{"compound": "TaPd2", "space_group": "Immm", "system": "Pb substituting for Pd, 1 in 18", "method": "r2SCAN+rVV10", "remark": "doubtful: it includes the strain energy of another functional's geometry", "substitution energy [eV]": 1.6}
{"compound": "A7 Sb", "system": "substitutional Ti, on 1 of 32 sublattice sites", "method": "PBEsol", "substitution energy [eV]": 0.7}
{"compound": "TeAsI", "space_group": "No. 12", "system": "Se-for-As substitution, on 1 of 12 sublattice sites", "method": "LDA", "remark": "doubtful: it includes the strain energy of another functional's geometry", "substitution energy [eV]": 0.8}
{"compound": "La5Ge2Te", "space_group": "Fmmm", "system": "Bi substituting for Ge (site 2 of 2), 1 in 8", "method": "r2SCAN+D3(BJ)-ATM", "remark": "doubtful: it includes the strain energy of another functional's geometry", "substitution energy [eV]": 0.1}
{"compound": "skutterudite IrAs₃", "system": "Pb-for-As substitution, on 1 of 24 sublattice sites", "method": "HSE06", "substitution energy [eV]": 2.2}
{"compound": "Sn₂KI₅", "space_group": "No. 69", "system": "In-for-Sn substitution, on 1 of 8 sublattice sites", "method": "r2SCAN", "substitution energy [eV]": 0.4}
{"compound": "Hf₂Ge", "space_group": "No. 140", "system": "Mg-for-Ge substitution, on 1 of 8 sublattice sites", "method": "MS1", "substitution energy [eV]": 3.4}
{"compound": "AgKCsSb", "space_group": "No. 11", "system": "Ge-for-Sb substitution, on 1 of 8 sublattice sites", "method": "HSE06", "substitution energy [eV]": 1.9}
{"compound": "kagome metal V₃KSb₅", "system": "As-for-Sb substitution (3-fold site), on 1 of 15 sublattice sites", "method": "PBEsol", "substitution energy [eV]": -0.3}
{"compound": "Pt₂Hf₂Se₃Te₅", "space_group": "No. 1", "system": "vanadium-for-Pt substitution (site 2 of 2), on 1 of 4 sublattice sites", "method": "vdW-DF2", "remark": "doubtful: it includes the strain energy of another functional's geometry", "substitution energy [eV]": -0.8}
{"compound": "GaAgTe₂", "space_group": "No. 115", "system": "Mg-for-Ag substitution, on 1 of 8 sublattice sites", "method": "HSE06", "substitution energy [eV]": -0.7}
{"compound": "InNb₂Hf₂", "space_group": "No. 139", "system": "Ag-for-In substitution, on 1 of 5 sublattice sites", "method": "r2SCAN", "substitution energy [eV]": 0.6}
{"compound": "BiNa₂KBr₆", "space_group": "No. 146", "system": "Li-for-Na substitution (site 2 of 2), on 1 of 6 sublattice sites", "method": "r2SCAN", "substitution energy [eV]": 0.3}
{"compound": "V2AlC MAX phase", "space_group": "P63/mmc", "system": "Ge substituting for C, 1 in 8", "method": "OFR2", "remark": "doubtful: it includes the strain energy of another functional's geometry", "substitution energy [eV]": 5.1}
{"compound": "CuIr₃Hf₄", "space_group": "No. 25", "system": "Mn-for-Cu substitution, on 1 of 4 sublattice sites", "method": "PBEsol", "substitution energy [eV]": 0.8}
{"compound": "Ti2SiAs3", "space_group": "P-4m2", "system": "Hf substituting for Ti, 1 in 8", "method": "PBEsol", "substitution energy [eV]": -0.1}